DFT results

adsorbed atomic chlorine on the pristine α-Al2O3(0001) surface, coverage 0.73 per nm² | r2SCAN+rVV10 (remark: the gap nearly closes, so it's sensitive to the cell and method) | shortest bond length between an Cl atom of the adsorbate and an Al atom of the surface 2.13 Å
gaseous BF2(NH3), name: amminedifluoroboron | B2GP-PLYP-D3(BJ)//ωB97X-D3(BJ) (remark: not checked against measurements; a structure keeps a stray imaginary mode) | ionization energy (adiabatic) 5.32 eV
clean Ru(0001), reaction [C4H9S]* + Ru(C6H6)(chd) → [C4H9S]Ru(C6H6)* + chd (Ru(C6H6)(chd) = (benzene)(1,3-cyclohexadiene)ruthenium) at a full inhibitor layer of butanethiol (bound by BuSH → C4H9S* + ½ H2; 5.7 per nm²), 1.57 nm² cell, gas at 10 Pa | transition-state theory on r2SCAN+rVV10 (remark: not checked against measurements; from a constrained structure, not a true saddle; the final products' energy is unknown; with estimated vibrations) | log10(net TOF / s⁻¹) at 150 °C, without competing reactions -76.4 | log10(net TOF / s⁻¹) at 250 °C, without competing reactions -62.1 | log10(net TOF / s⁻¹) at 350 °C, without competing reactions -52.3
m-HfO2 (100) slab in vacuum (P21/c, 6 cation layers), at -1.5% biaxial strain, bare | r2SCAN+rVV10 (remark: not checked against measurements; the k-mesh can miss a band edge) | two-surface average ionization energy (IE) 7.58 eV | electron affinity χ (two-surface average) 3.24 eV | calculated energy band gap (counting any surface states) 4.34 eV
gaseous HfCl2(OiPr)⁺, singlet, cation of: dichloro(isopropoxo)hafnium | ωB97X-D3(BJ) | Hirshfeld charge of the hafnium atom 1.11 e | Hirshfeld net atomic charge on each chlorine -0.08 e | OiPr Hirshfeld charge 0.05 e
clean Cu(111), 2,2,6,6-tetramethyl-3,5-heptanedione (enol) adsorbed, 1.48 nm² cell | rev-vdW-DF2//r2SCAN+rVV10 (remark: this method missed its lab check on desorption) | E_ads of the molecule (negative = bound) -0.69 eV
added Co atom in a-SiCN:H (H content 39 at.%), charge 0, mean over cells' lowest sites | DD-PBE0 on r2SCAN geometries (remark: not checked against measurements; the glass is a bond-switching model; this method may prefer other sites) | dissolution energy with respect to a free Co atom -1.49 eV
in-layer Si interstitial defect in free-standing ML 2H-WSe2 | rev-vdW-DF2 | preferred charge state when the Fermi level lies at the middle of the band gap 0.00 e
SiCl2CH3* → SiClCH3* + Cl* on the Si-terminated tetragonal MoSi2(112) surface | harmonic transition-state theory on r2SCAN+rVV10//rev-vdW-DF2 (remark: the same calculation in rev-vdW-DF2 missed its lab check on barriers; no saddle, as the path falls straight to the products) | log10(k_f/s⁻¹) at 200 °C 7.8 | log10(k_f/s⁻¹) at 300 °C 8.6 | log10(k_f/s⁻¹) at 400 °C 9.1 | log10 of the reverse reaction rate per site in s⁻¹ at unit coverages and 300 °C 5.7
CdI2-type HfS2, point defect Ge_S | r2SCAN+rVV10 | QTAIM charge of the Ge atom with the defect in the +4 charge state 0.97 e | QTAIM charge of the Ge atom with the defect in the 0 charge state -0.55 e | QTAIM charge of the Ge atom with the defect in the -1 charge state -0.79 e | QTAIM charge of the Ge atom with the defect in the -2 charge state -1.03 e
amorphous SiO2 of ordinary density, built by bond switching, reaction Si-O + HF → Si-F + H-O of one molecule with one Si-O bond, at one 1.64 Å bond picked for a low product, with the attacked Si bonded to 4 O, and the leaving O to 2 Si at an angle of 143° to the bond | r2SCAN on r2SCAN+rVV10 geometries (remark: not checked against measurements; the glass is a bond-switching model) | encounter complex energy relative to the infinitely separated molecule and glass -0.26 eV
AbA BcB CaC AbA homostructure of 4 WS2 monolayers, sites lettered from the bottom, anions in capitals | r2SCAN+rVV10 (remark: not checked against measurements) | interlayer binding energy per unit area per interface 22.20 meV/Å²